DFT results

Experimentally, the (001) surface of KCl (Fm-3m) has a surface energy of 0.11 J/m² (single crystal, (001) face, 298 K, in air, cleavage). With GGA-PBEsol, we obtain for the (001) rock-salt KCl surface (9.4 Å thick film) a surface energy σ of 0.13 J m⁻².
Calculations on the (110) chalcopyrite MgSiP2 surface (I-42d) (8.1 Å thick film) with GGA-PBE yield a surface energy σ of 0.77 J m⁻².
Experiment gives Nb2C (phase not stated) a formation enthalpy of -185.8 kJ/mol, or -0.6419 eV/atom (298 K). With GGA-PBEsol, we obtain for β-Nb2C (P-31m) a formation energy per atom of -0.57 eV/atom.
Calculations on the (001) cubic CuSe2 surface (9.1 Å thick film) with GGA-PBE yield a mean density of states in a window of roughly ±0.2 eV centred on E_F of 0.670 states/eV per atom.
Calculations on hcp Sc (P6_3/mmc) with rSCAN yield a mean density of states in a window of roughly ±0.2 eV centred on E_F of 1.832 states/eV per atom and an average electron speed at the Fermi level of 2.475 10⁵ m/s.
Calculations on the (110) surface of RbNaTiF6 (F-43m) (12.0 Å film) with HSE yield an ionization potential of 9.98 eV.
Calculations on the (100) surface of LaSi2NbO8 (I-4m2) (10.3 Å film) with r²SCAN yield an EA of 4.46 eV.
Calculations on a neutral Mg vacancy in MgCdS2 (P3m1) (36-atom cell, from the pure elements) with GGA-PBEsol (remark: doubtful: it includes the strain energy of another functional's geometry) yield an E_f of 6.03 eV.